At the r2SCAN meta-GGA level, lead arsenite (PbAs2O4) [P2_1/c] shows a mass density of 5.73 g/cc, an E_hull (compound itself excluded from the hull) of -18 meV per atom and a cohesion energy of 4.19 eV per atom. Measurements on PbAs2O4 (phase not stated) find a density of 5.85 g/cm³ (298 K).